First-principles data

Calculations on Cu_Hf in hafnium zirconium oxide HfZrO4 [Pc] (net spin moment: 3 μB for charge +2, 4 μB for charge +1, metastable defect configuration for charge +1) with DD-r2SCAN (remark: the same atoms are lower as another defect; one charge is never the lowest (negative U); such values missed their lab check) yield a PL band width W(0 K) for electron capture by the +2 state of 0.53 eV.
Calculations on the Ga_Si-V_Si complex in zinc-blende SiGe (ordered alloy, total magnetic moment 1 μB for q = 0 and 0 μB for q = -1) with r²SCAN (remark: the same atoms are lower as another defect; the spin is unsure; may be a broken-symmetry spin state; such values missed their lab check) yield a PL band width W(0 K) for electron capture by the 0 state of 0.04 eV and an emission linewidth at 0 K for hole capture by the -1 charge state of 0.04 eV.
With r²SCAN, we obtain for Ru_Zr in monoclinic ZrO2 (total magnetic moment 2 μB for q = 0 and 1 μB for q = -1) (remark: such values missed their lab check) a PL band width W(0 K) for electron capture by the 0 state of 0.51 eV.
With HISS, we obtain for Se_O in α-Al2O3 [R-3c] (total magnetic moment 1 μB for q = +5 and 0 μB for q = +4) (remark: it has rearranged away from the named sites; an unsure charge correction; such values missed their lab check) a PL band width W(0 K) for electron capture by the +5 state of 0.60 eV.
With r²SCAN, we obtain for the F_O-H_i complex in m-HfO2 (O site surrounded by 3 Hf atoms averaging 2.08 Å away, m_tot(q = +2) = 0 μB, m_tot(q = +1) = 1 μB) (remark: one charge is never the lowest (negative U); the pair isn't bound at some charges; the host also self-traps holes; such values missed their lab check) an emission linewidth at 0 K for hole capture by the +1 charge state of 0.53 eV.
With HSE, we obtain for Re_Ga in alpha-GaN (total magnetic moment 0 μB for q = +4 and 1 μB for q = +3) (remark: an unsure charge correction; such values missed their lab check) a PL band width W(0 K) for electron capture by the +4 state of 0.44 eV.
Calculations on Bi on Si's site in beta-Si3N4 [P63/m] (net spin 1 μB at charge 0 and 0 μB at charge -1, in a metastable form at charge 0) with DD-r2SCAN (remark: it has rearranged away from the named sites; one charge is never the lowest (negative U); such values missed their lab check) yield a PL band width W(0 K) for electron capture by the 0 state of 0.68 eV and an emission linewidth at 0 K for hole capture by the -1 charge state of 0.65 eV.
Calculations on Ge_N in wurtzite AlN [P63mc] (total magnetic moment 1 μB for q = +4 and 2 μB for q = +3) with r²SCAN (remark: one charge is never the lowest (negative U); an unsure charge correction; such values missed their lab check) yield a PL band width W(0 K) for electron capture by the +4 state of 0.57 eV.
Calculations on Al on La's site in hexagonal La2O3 [P-3m1] (net spin 0 μB at charge 0 and 1 μB at charge -1) with DD-r2SCAN (remark: depends on the cell's size; the host also self-traps holes; such values missed their lab check) yield an emission linewidth at 0 K for hole capture by the -1 charge state of 0.48 eV.
With HISS, we obtain for V_B in cubic BAs [F-43m] (total magnetic moment 2 μB for q = -1 and 1 μB for q = -2) (remark: the spin is unsure; such values missed their lab check) an emission linewidth at 0 K for hole capture by the -2 charge state of 0.10 eV.
With HSE, we obtain for a vacancy of Si next to interstitial O in diamond cubic Si [Fd-3m] (net spin 0 μB at charge 0 and 1 μB at charge -1) (remark: such values missed their lab check) an emission linewidth at 0 K for hole capture by the -1 charge state of 0.10 eV.
With DD-r2SCAN, we obtain for Be_C in 4H-SiC (quasi-cubic C site, spin moment 3 μB in charge state +1 and 2 μB in charge state 0) (remark: one charge is never the lowest (negative U); the same atoms are lower as another defect; the spin is unsure; such values missed their lab check) a PL band width W(0 K) for electron capture by the +1 state of 0.39 eV and an emission linewidth at 0 K for hole capture by the 0 charge state of 0.40 eV.
With HISS, we obtain for C_O in β-Ga2O3 (on O bonded to 3 Ga at 1.91 Å on average, magnetization 1 μB per cell at charge +3 and 0 μB per cell at charge +2, not the lowest-energy form at charge +3) (remark: it has rearranged away from the named sites; one charge is never the lowest (negative U); such values missed their lab check) a PL band width W(0 K) for electron capture by the +3 state of 0.62 eV.
With DD-r2SCAN, we obtain for a vacancy of O in Si2N2O [Cmc21] (net spin 1 μB at charge -1 and 0 μB at charge -2) (remark: a lower electronic state was found; such values missed their lab check) an emission linewidth at 0 K for hole capture by the -2 charge state of 0.77 eV.
With DD-r2SCAN, we obtain for Mg on Si's site in α-quartz SiO2 [P3221] (net spin 1 μB at charge -1 and 0 μB at charge -2) (remark: such values missed their lab check) a PL band width W(0 K) for electron capture by the -1 state of 0.74 eV and an emission linewidth at 0 K for hole capture by the -2 charge state of 0.66 eV.
Calculations on Ga on P's site in zinc-blende InP [F-43m] (net spin 2 μB at charge 0 and 1 μB at charge -1) with HISS (remark: the spin is unsure; such values missed their lab check) yield an emission linewidth at 0 K for hole capture by the -1 charge state of 0.16 eV.